DFT results

[MACE-MPA-0 (machine-learned potential)] ordered Si0.5Sn0.5 (P3m1, No. 156), +3% biaxial strain in (0001), no Poisson relaxation: E(ε) − E(0) = 18.18 meV atom⁻¹, mean in-plane normal stress in the tension-positive convention = 3.279 GPa
[DFT-PBEsol] SiTa (I-4m2, No. 119): heat of formation = 0.1 eV per atom